DFT results

crystal; space group; functional; result
Sc6Fe16Ga7Sb; I4/mmm, #139; r²SCAN; magnetic moment 0.00 Bohr magnetons per atom
(OF2)(CF4); Cmm2, #35; the Bethe-Salpeter equation for an X-ray absorption spectrum (on r2SCAN's bands); BSE-calculated cross-section σ at the first peak of the oxygen K-edge NEXAFS spectrum 10.45 Mb